DFT results

Crystal & Space group & Functional & ΔE$_{mix}$ vs. R-3m InSbTe$_{2}$ and R-3m InAlTe$_{2}$ [meV per atom] \\
\hline
In3AlSb2Te6 & C2/m & HSE06 hybrid DFT & 10.06 \\